Computed values

Ti2NbC2 (C2/c) / DFT (PBEsol) / lowest optical phonon at the zone centre (negative if imaginary) 173.3 cm⁻¹ / electron-phonon coupling constant λ 0.380 / electrons' mean free path at 300 K 5.947 nm
BiAlSe3 (R3m) / rVV10 / lowest optical phonon at the zone centre (negative if imaginary) 45.30 cm⁻¹